interstitial H in the near-interface region of the SiO$_{2}$/GaN(1-100) system, 5.7 Å into the GaN from interface 1, bonded to 1 Ga + 1 N at charge +1, bonded to 3 Ga at charge -1 by HISS (remark: one site in one model; the same calculation in HSE06 missed its lab check) => E(+1/-1) − E$_{V}$, with E$_{V}$ of GaN 3.22 eV